Computed values

compound	space group	system	method	remark	result
amorphous oxide with a metal composition of In:Ga:Zn = 1:3:2	-	Ga atom (bonded to 4 O; 3.80 Å from the defect) at interstitial H (charge -1; as a hydroxyl; nearest metals Ga at 2.4 Å, Zn at 2.6 Å, In at 2.9 Å, Zn at 3.0 Å and Zn at 3.0 Å)	r²SCAN	such values missed their lab check; a learned potential made the glass; metals trap two of the electrons, and in HSE06 such forms are almost never as stable as charge +1; includes a lasting rearrangement of the glass	quadrupole interaction constant C_Q of the ⁷¹Ga nucleus -13.5 MHz; quadrupole asymmetry parameter η 0.19
the gas-phase ion-pair formation e⁻ + Mo(EtCp)(CO) → Mo(CO)⁺ + EtCp⁻ + e⁻	-	-	r2SCAN-D4//ωB97X-D3(BJ)	not checked against measurements	thermochemical threshold at 0 K 8.89 eV
a free-standing (101) film of 5 cation layers cut from tetragonal (P42/nmc) ZrO2	-	indexed on a 3.6 × 3.6 × 5.2 Å cell, with 3 HCl taken up on each face per 45 Å² cell	r2SCAN+rVV10	not checked against measurements	surface formation energy (mean of both faces, relative to the crystal and free HCl at 0 K) -0.14 J m-2; energy measured from the monoclinic (P21/c) bulk and a reservoir of free HCl at 0 K 20.7 meV per cation; E_rel of the parent crystal (reference: bulk monoclinic P21/c) 60.9 meV per cation; total-energy change on adsorption per HCl added to the pristine slab (negative if stabilizing) -1.516 eV
elementary step BI3* + * → BI2* + I* on Cu(111)	-	-	harmonic transition-state theory on optB88-vdW//rev-vdW-DF2	the same calculation in rev-vdW-DF2 missed its lab check on barriers	log10(k1/s⁻¹), forward step, T = 200 °C 12.4; log10(k1/s⁻¹), forward step, T = 300 °C 12.4; log10(k1/s⁻¹), forward step, T = 400 °C 12.4; base-10 logarithm of the per-site reverse rate constant in s⁻¹ at 300 °C and unit coverages 8.8; log10 of the reactive uptake coefficient per gas-surface collision at T = 300 °C 0.0
hexagonal Co	P6_3/mmc	cleavage through a sheet of Se on Co sites in the (0001) plane, 1 Se per 4 primitive in-plane unit cells (planar density 4.78 × 10¹⁴ cm⁻²), electrically neutral cell, fracture plane between layers initially 1.98 Å apart	r2SCAN+rVV10 on rescaled PBEsol geometries	not checked against measurements	relaxed work of separation W_sep (both surfaces combined) 3.35 J m-2
monoclinic InGaZnO4	P2/m	gallium vacancy, Ga and Zn ordered in rows, charge 0, spin 1/2, about C1 symmetry, nucleus: In with 6 O at 2.12 to 2.34 Å, 2.34 Å from the atom with the most spin	DD-PBE0 on HSE06 geometries	the state is in doubt; the isotropic part lacks core polarization	A_iso(¹¹⁵In) -38.3 MHz; axial hyperfine parameter b for indium-115 (with A∥ = a + 2b) 8.80 MHz
amorphous Si2N2O with 1.7 NH2, 3.4 OH and 3.4 NH per nm²	-	reaction PH3 → PH2* + H* (with the H going to the surface's N or O, opening one of the surface's Si-N bonds), 1.18 nm² cell	rev-vdW-DF2//r2SCAN+rVV10	r2SCAN+rVV10 missed its lab check on barriers; its edge-sharing tetrahedra may be unusually reactive; one patch of a glass that a learned potential made; the slab has a lower form	reaction barrier from the adsorbed state 1.77 eV; energy of the transition state with respect to the separated reactants 1.46 eV
the reaction 3 Rh(Me-amd)(CO)2(g) + 4 SiH4(g) → Rh3Si4(s) + 9/4 HMe-amd(g) + 3/4 CH3NCCH2(g) + 3/4 HCN(g) + 6 CO(g) + 8 H2(g)	-	HMe-amd: N,N'-dimethylacetamidine, Me-amd: N,N'-dimethylacetamidinate	CCSD(T) with measured sublimation enthalpies and rev-vdW-DF2's formation energy of the solid	-	ΔH_rxn(298 K) -3.05 eV
gaseous WCl5(PMe3)	-	name: pentachloro(trimethylphosphine)tungsten	ωB97M-V without VV10//ωB97X-D3(BJ)	-	molecular dipole moment 6.79 D
H-saturated Si(110) (one H bonded to each top Si atom) after 4.8 H per nm² has been adsorbed	-	1.25 nm² surface cell	r2SCAN+rVV10	a rebuilt layer, which a real surface needn't reach	number of severed backbonds in the slab cell 4
β-Si3N4	-	oxygen at the nitrogen position, N site with 3 Si ligands, mean bond length 1.73 Å, net spin moment 1 μB when the charge is 0 and 0 μB when it is -1	r²SCAN	one charge is never the lowest (negative U); from an extrapolated curve; such barriers missed their lab check, and real ones can be far lower	Eb,p (classical, CC diagram, q = -1 before capture) 1.06 eV
a-GaZnO (Ga:Zn = 1:2)	-	Zn atom (neighbours O at 1.94, 1.95, 1.96 and 1.97 Å; nearest metal Ga at 2.95 Å; 5.21 Å from the defect) at an O vacancy holding one H (charge 0; as H on metal; the missing O was bonded to 1 Ga and 3 Zn; nearest metals Ga at 2.0 Å, Zn at 2.0 Å, Zn at 2.3 Å, Zn at 2.6 Å and Ga at 3.5 Å)	r²SCAN	not checked against measurements; a learned potential made the glass; the isotropic part lacks core polarization; this form is never the stable one in HSE06	zinc-67 isotropic hyperfine constant 21.4 MHz; smallest-magnitude principal value of the ⁶⁷Zn hyperfine tensor 20.2 MHz; intermediate-magnitude principal value of the ⁶⁷Zn hyperfine tensor 20.4 MHz; zinc-67 principal hyperfine parameter A of largest magnitude 23.6 MHz
formation of the TiFCl⁺/Cl⁻ ion pair in electron collisions with free TiFCl2 molecules	-	-	B2GP-PLYP-D3(BJ)//ωB97X-D3(BJ)	not checked against measurements	thermochemical threshold at 0 K 9.13 eV
Al(N(CH3)2)2F(ads) on aluminum/rhodium-terminated RhAl(110)	-	-	rev-vdW-DF2	-	ΔE_ZPE,ads 0.05 eV; net Bader charge of the adsorbate -0.29 e; work function change upon adsorption at one adsorbate per 1.01 nm² -0.55 eV; largest harmonic frequency of the adsorbed species 2992 1/cm
EtI adsorbed on bare TiN(100)	-	molecular adsorption, coverage 0.86 nm⁻²	rev-vdW-DF2	-	minimum I-Ti distance between adsorbate I and surface Ti 3.07 Å
dehydrated amorphous SiO2 with 1.4 free OH groups per nm² and strained, exposed Si atoms	-	reaction SiH4 → SiH3* + H* (opening one of the surface's Si-O bonds), 1.45 nm² supercell	rev-vdW-DF2//r2SCAN+rVV10	not checked against measurements; one patch of a glass that a learned potential made; the slab has a lower form	adsorbed-product state energy with respect to the isolated reactants -1.40 eV
Lu-site vacancy at the Lu-terminated surface of the CrB-type LuSi(010) slab	-	unreconstructed, termination with the lowest surface energy	r2SCAN + transition-state theory with r2SCAN vibrations	this method missed its lab check on pure metals' adatoms; uses lower magnetic states in which it wasn't relaxed; this ideal face wouldn't be stable in equilibrium	log₁₀(D∥ / cm² s⁻¹) of the defect at 300 °C, parallel to [001] -26.3; common logarithm of the surface mass-transport product δD (cm³/s) for diffusion along [001] in stoichiometric material at 100 °C -53.3; common logarithm of the surface mass-transport product δD (cm³/s) for diffusion along [001] in stoichiometric material at 300 °C -37.9; common logarithm of the surface mass-transport product δD (cm³/s) for diffusion along [001] in stoichiometric material at 400 °C -33.7
β-Ga2O3	-	oxygen divacancy, O sites: CN = 3 to Ga, d_avg = 1.91 Å, and CN = 3 to Ga, d_avg = 1.87 Å, M = 1 μB (q = +1), 0 μB (q = 0), metastable at q = 0	HISS	one charge is never the lowest (negative U); one vibration describes it poorly; such barriers missed their lab check, and real ones can be far lower	classical barrier for electron capture at charge state +1 (configuration-coordinate diagram) 0.00 eV; Marcus-theory energy barrier to electron capture, initial charge +1 0.00 eV
CH3CH2CHC* → CH3CHCHC* + H* on the Si-terminated CoSi2(111) surface	-	-	r2SCAN+rVV10//rev-vdW-DF2	not checked against measurements	surface reaction energy ΔE, each adsorbate in its own cell -0.11 eV
isolated neutral As–Tl diatomic system	-	lowest state found, φ defined by V(r) = (Z_1Z_2e²/4πε_0r)φ(r)	scalar-relativistic r2SCAN	not checked against measurements	screening function φ(0.8 Å) 0.0122; screening function φ(0.9 Å) 0.00845; screening function φ(1 Å) 0.00579
a single Ru adatom on Ru(0001) with Cu in a quarter of its top layer	-	-	r2SCAN+rVV10	this method missed its lab check on metal adatoms; the slab's magnetism may be an artefact; the added element's arrangement is assumed	adatom adsorption energy, E_ads = E(slab+atom) − E(slab) − E(atom) -5.540 eV
clean NiAl(110) slab	-	surface Al atom (bonded to 6 Ni and 4 Al, and to N of the adsorbate; 0.1 Å above the adsorbate-free surface's top heavy atom) beside intact adsorbed N2O, adsorption density 1.08 nm⁻²	RPBE ΔSCF on r2SCAN+rVV10 geometries	its lab check passed, but had no case like this; at best metastable, as a reacted form is lower	Al 2p3/2 binding energy shift relative to the substrate peak 0.25 eV
the reaction Al(CH3CH(CH2)CH3)(Cp)* → Al(CH3CH(CH2)CH3)* + (Cp)* on Al-terminated γ-TiAl(110)	-	-	optB88-vdW//rev-vdW-DF2	the same calculation in rev-vdW-DF2 missed its lab check; no saddle, as the path falls straight to the products	energy of the highest point on the proposed path relative to the adsorbed reactant 0.10 eV
H/Si(001)-(2×1), H-covered everywhere but the reaction site	-	reaction BH3(g) → BH2* + H* (dissociative adsorption; BH2 goes to the Ge atom and H to the Si atom) at the two atoms of one dimer (bare Si and bare Ge), 2.36 nm² surface cell	rev-vdW-DF2//r2SCAN+rVV10	r2SCAN+rVV10 missed its lab check on barriers	energy barrier measured from the adsorbed state 0.07 eV; ETS − E(separated reactants) -1.66 eV